Calculated properties

When the cleavage of HCOOH* into CHOH* and O* on the (0001) face of ruthenium predosed with 1.9 chd per square nanometre (1.59 nm² cell, chd: 1,3-cyclohexadiene) is calculated with RPBE//rev-vdW-DF2 (remark: the clean surface's cell may differ in width), the TS energy shift, covered minus clean surface, gas-referenced is 0.30 eV.
When gaseous OsOCl4 (name: tetrachlorooxoosmium) is calculated with binary-encounter-Bethe (BEB) theory on Hartree-Fock orbitals with an ωB97M-V threshold (remark: not checked against measurements), the total electron-impact ionization cross section at 12 eV is 0.144 Å².
When the band of the up-and-down vibration of H bonded to three Mo (mixed with the in-plane vibration of H bonded to three Mo; one mode per cell) at the reacting site before the step Me* + H* → CH4 (earlier: CH4 dissociates at a bond to H) on bare Mo(110) (1.1 nm² cell) is calculated with PBEsol (remark: not checked against measurements), the integrated IR absorption intensity per cell, polarised along the surface normal is 0.3 km/mol.
We ran r2SCAN on an O atom (bonded to 4 Zn; 3.14 Å from the defect) at interstitial H (charge +1; as a hydroxyl; nearest metals Zn at 2.3 Å, Zn at 2.4 Å, Zn at 2.4 Å, Ga at 2.6 Å and Zn at 3.1 Å) in amorphous Ga-Zn oxide (Ga:Zn = 1:5) (remark: such values missed their lab check; a learned potential made the glass; includes a lasting rearrangement of the glass) and found that its ¹⁷O quadrupolar coupling constant C_Q is 1.02 MHz and its quadrupole asymmetry parameter η is 0.55.
When interstitial Pt in tetragonal PbTiO3 (P4mm) is calculated with DD-RSH-CAM (remark: this charge state isn't settled), the shortest Pt–O bond length, q = +4 is 2.00 Å and the shortest Pt–O bond length, q = +2 is 2.00 Å.
When an In atom (bonded to 5 O at 2.04 to 2.21 Å) in amorphous indium zinc oxide with an atomic In:Zn ratio of 2:1 (defect-free, quenched sample 3) is calculated with r²SCAN with semicore states (remark: such values missed their lab check, which had only other elements; a learned potential made the glass), the ¹¹⁵In quadrupole coupling C_Q (eQV_zz/h) is 392 MHz.
We ran binary-encounter-Bethe (BEB) theory on G0W0 levels//ωB97X-D3(BJ) on gaseous GaCl3(thf) (name: trichloro(tetrahydrofuran)gallium) (remark: not checked against measurements) and found that its E(σ$_{max}$) for electron-impact ionization is 75 eV.
We ran r²SCAN with semicore states on an O atom (bonded to 3 Ga at 1.87 to 1.89 Å) in amorphous Ga-Zn oxide (Ga:Zn = 1:2) (defect-free, quenched sample 3) (remark: such values missed their lab check; a learned potential made the glass) and found that its ¹⁷O quadrupolar coupling constant C_Q is 6.17 MHz.
We ran ωB97X-D3(BJ) on the reactant complex of the gas-phase abstraction Rh(MeCp)(chd) + Br → Rh(cyclo[CH2CHCHCHCHCH])(MeCp) + HBr (doublet; chd: 1,3-cyclohexadiene) and found that its carbon–hydrogen distance for the bond that the reaction cleaves is 1.10 Å, its Mayer bond order of the reaction's scissile C–H bond is 0.91, its Br-H internuclear distance for the bond formed in going from reactants to products is 2.70 Å and its Br-H MBO (bond formed on reaction) is 0.00.
When the gas-phase dissociative electron attachment e⁻ + Se(tBu)2 → Se(tBu) + tBu⁻ is calculated with B2GP-PLYP-D3(BJ)//ωB97X-D3(BJ) (remark: not checked against measurements), the 0 K thermochemical threshold energy is 2.49 eV.
We ran PBEsol on HSE06 geometries on C on O's site next to Nb on Hf's site in monoclinic HfO2 (P21/c) (charge +2, spin 1/2, on the O site with 3 Hf at a mean 2.08 Å, about C1 symmetry, nucleus: Hf with 7 O at 2.04 to 2.29 Å, 3.06 Å from the atom with the most spin) and found that its net unpaired spin inside the atomic Voronoi polyhedron is 0.008 electrons.
We ran LAK on r²SCAN geometries on an In atom (neighbours O at 2.12, 2.14, 2.18, 2.19, 2.44 and 2.59 Å; nearest metal Zn at 3.31 Å; 2.68 Å from the defect) at interstitial H (charge +1; as a hydroxyl; nearest metals In at 2.6 Å, In at 2.6 Å, In at 2.7 Å, In at 2.7 Å and In at 2.8 Å) in amorphous indium gallium zinc oxide with an atomic ratio of In:Ga:Zn = 5:1:3 (remark: such values missed their lab check, which had only other elements; a learned potential made the glass) and found that its ¹¹⁵In quadrupole coupling C_Q (eQV_zz/h) is -188 MHz and its quadrupole asymmetry parameter η is 0.43.
When an O atom (neighbours In at 2.17 Å (which has 5 O), In at 2.20 Å (5 O), In at 2.29 Å (5 O), In at 2.45 Å (5 O); 2.4 Å from the defect) at an O vacancy (charge +2; the missing O was bonded to 3 In; nearest metals In at 2.5 Å, In at 2.6 Å, In at 2.6 Å, In at 3.4 Å and In at 3.4 Å) in amorphous In-Zn oxide (In:Zn = 5:1) (1 eV broadening, energy scale calibrated to ZnO's measured peak) is calculated with r²SCAN with half a core hole (remark: not checked against measurements; a learned potential made the glass), the O K-edge XAS peak cross-section (1st of 3 peaks) is 1.53 Mb, the X-ray absorption cross-section σ at the 2nd of 3 O K-edge peaks is 0.81 Mb and the O K-edge XANES intensity at the top of peak 3 of 3 (as a cross section) is 0.43 Mb.
When a missing C atom near the SiO$_2$/4H-SiC(1$\bar{1}$00) interface (0.2 Å into the 4H-SiC from interface 1, at a site bonded to 1 O + 3 Si) is calculated with HSE06 (remark: one site in one model; the defect moves or rebonds away from this site; its rebonding leaves an atom further out short of a bond; this method missed its lab check), the ε$_{vert}$(+1 → 0) − E$_{VBM}$ of 4H-SiC is 2.15 eV, the relaxation energy after the vertical transition from charge +1 to 0 is 0.65 eV and the ΔQ = (Σ m$_i$ ΔR_i²)^½ between charge states +1 and 0 is 1.5 amu^½ Å.
When the band of the antisymmetric Ru-C stretch of CH bonded to two C and Ru (one mode per cell) at the reacting site after the step O-H* + Ru(EtCp)(dmpd) → O-Ru(EtCp)* + Hdmpd (dmpd = 2,4-dimethylpentadienyl) on (101) surface of α-cristobalite SiO$_2$ with 4.9 Q³ silanols/nm² (1.6 nm² cell) is calculated with rev-vdW-DF2 (remark: the product may have lower forms), the mean internuclear distance r of the bonds taking part in the stretch is 2.104 Å.
When a free-standing 0.76 nm thick (10-10) film of Ni2Al3 (P-3m1) (7 atomic layers, both faces Al-terminated) is calculated with PBEsol on rescaled r²SCAN geometries (remark: not checked against measurements), the formation energy per atom relative to the bulk compound at 0 K (chemical potential of excess atoms taken from aluminum metal) is 0.360 eV/atom and the excess energy per unit nominal surface area at 0 K with metallic aluminum as the reference for surplus atoms is 1.63 J/m².
When the etch step *SnF2 + *O + HF(g) + HF(g) → *SnF2-F + *O-H + HF(g) (HF splitting its H-F bond over SnF2 and O, with a second HF as the proton's relay) on fluorinated tetragonal (rutile) SnO$_2$(110) with surface densities of 4.7 nm⁻² terminal F and 4.7 nm⁻² bridging F (at a site with one Sn that starts bonded to O at 2.02, O at 2.02, O at 2.03, O at 2.03, F at 2.08 and F at 2.08 Å, 1.29 nm² cell) is calculated with r²SCAN+rVV10 (remark: sensitive to the slab's thickness), the d(Sn–F) of the new bond in the product is 1.92 Å and the d(O–H) of the new bond in the product is 0.99 Å.
When the bimolecular gas-phase exchange WH$_2$(CH$_3$)$_4$ + SiH$_4$ → WH$_3$(CH$_3$)$_3$ + SiH$_3$CH$_3$ is calculated with r²SCAN-D4//ωB97X-D3(BJ) (remark: not checked against measurements; part of the path wasn't followed, so the barrier may be higher), the enthalpy of the singlet transition state relative to the separated reactants at 298 K is 38.4 kJ/mol.
When the gas-phase dissociation Sb(SiMe3)Cl2 → Sb(SiMe3)Cl + Cl is calculated with CCSD(T)//ωB97X-D3(BJ) (remark: not checked against measurements), the BDE(0 K) is 3.32 eV.
We ran r2SCAN on diffusion of the interstitial B along the coincidence interface of Al3Sc(111) with Ta-terminated WC-type TaN(0001) (matched at 1:4 surface cells, rotated by 0°, TaN strained by -1.6% and -1.6%) (remark: this method missed its lab check; an idealized interface) and found that its E$_{seg}$ relative to the same defect in bulk Al$_3$Sc (negative = bound) is -0.92 eV.
When a NH$_2$-treated Ga dangling bond (N3 back-bonded) near the Si$_3$N$_4$/GaN interface on the polar faces (0.6 Å into the GaN from interface 1, the Ga face, (0001), of GaN against Si3N4) is calculated with r2SCAN (remark: one site in one model; the site was built around H, so may be tight; a lower structure may be missing; its depth differs with its charge; not checked against measurements), the binding energy of NH$_2$ at the defect relative to a free NH$_2$ radical (positive if bound), same charge 0 before and after is 2.75 eV, the E$_b$ (positive = bound) vs. free NH$_2$ radical, E$_F$ = E$_{VBM}$ of GaN is 0.88 eV, the passivation energy relative to a free NH$_2$ radical (positive for binding), mid-gap Fermi level in GaN is 2.06 eV and the E$_b$ (positive = bound) vs. free NH$_2$ radical, E$_F$ = E$_{CBM}$ of GaN is 2.75 eV.
We ran DD-PBE0 on HSE06 geometries on Se$_\text{Si}$–Sn$_\text{Si}$ in diamond cubic elemental silicon (charge +1, spin 1/2, about C3v symmetry, nucleus: Si with 4 Si at 2.35 to 2.36 Å, 5.81 Å from the atom with the most spin, mean of 3 alike) (remark: probably depends on the cell's size) and found that its net unpaired spin inside the atomic Voronoi polyhedron is 0.005 electrons.
We ran ωB97M-V/SMD//B3LYP-D4 on HF attack on an AlCl2(H2O)-NH2 cluster representing AlN with Al–N bond rupture in aqueous medium (with 3 extra explicit water molecules and 1 M etchant, route where the new group first attaches to the metal) (remark: this method missed its lab check; includes the metal's uptake of water; the metal may hold too few waters) and found that its ΔG$_{RC}$ relative to isolated reactants (T = 25 °C) is -20.1 kJ/mol, its relative Gibbs energy of TS1 (Al-F formation, 25 °C, separated reactants taken as zero) is 36.1 kJ/mol, its ΔG of the intermediate vs. separated reactants (bond intact, new ligand other than H2O on the metal, 25 °C) is -48.8 kJ/mol, its ΔG(TS2, Al–N cleavage + H transfer) vs. separated reactants at 25 °C is 8.6 kJ/mol and its product-complex free energy at 25 °C, referenced to the free reactants is -45.5 kJ/mol.
We ran PBEsol ΔSCF on r²SCAN+rVV10 geometries on a surface O atom (bonded to H and Ta, and to Al of the adsorbate; 0.8 Å below the adsorbate-free surface's top heavy atom) beside the adsorbed product of the step O-H* + O-AlMeCl* → (O)2AlCl* + CH4 (earlier: AlMe2Cl monomer binds at O-H and loses Me as CH4) on amorphous Ta$_2$O$_5$ with a surface OH density of 4.7 nm⁻² (coverage 0.79 per nm²) (remark: its lab check passed, but had no case like this; one small patch, and a learned potential made the glass; the surface is metastable, as it has a lower form; the product may have lower forms) and found that its binding energy E$_b$ of the oxygen 1s level with respect to the vacuum level of the surface without adsorbates (calibrated to one measured line) is 537.60 eV and its O 1s core-level shift with respect to the substrate line is 2.26 eV.